DFT results

TaSiC2 [Pm], -0.75% uniaxial strain along [001]
functional: r2SCAN
longest distance from Ta to its first shell of neighbours: 2.173 Å
mean transverse strain: 0.245 %